Computed values

Compound, Symmetry, Case, Method, Remark, Result
Cd4As2Se, P-6m2, -, GGA-PBEsol, -, cell volume per atom 29 Å^3/atom
HfRhGe, P-62m, +1.5% biaxial strain in the (10-10) plane, GGA-PBEsol, -, average DOS within approximately ±0.2 eV of the Fermi level 0.632 states/eV per atom; E(ε) − E(0) 6.416 meV/atom; average in-plane stress (tensile positive) 4.327 GPa
ordered NiGe₀.₅Si₀.₅, #26, +1% (010) biaxial strain, GGA-PBEsol, -, largest Ge–ligand distance in the first coordination shell 2.431 Å; ε_zz (z normal to the (010) plane) -1.133 %
PtInGa, F-43m, -, GGA-PBEsol, -, frequency of the lowest Γ-point optical mode (negative values denote imaginary frequencies) 135.0 cm^-1
Sn₄GeS₃Te₂, #160, -, GGA-PBE, doubtful: the gap is so narrow that the bands may be crossed or inverted, computed E_g (direct) 0.253 eV
ordered Ga₀.₅Al₀.₅Sb, #160, -, PET-OMAD-S (machine-learned potential), -, enthalpy of formation -0.1 eV per atom
LaPdSn, #216, -, r²SCAN, -, enthalpy of formation -0.9 eV per atom
Ta₃Mn₃Sb₂, #25, "+2.4% equibiaxial strain in (010), other strain components zero", PET-OMat-S (machine-learned potential), -, E(ε) − E(0) 16.95 meV/atom; average in-plane stress (tensile positive) 6.853 GPa